First-principles data

At the r2SCAN+rVV10 level, CdSnSb2 (Pmma) shows an E_form of 0.00 eV/atom.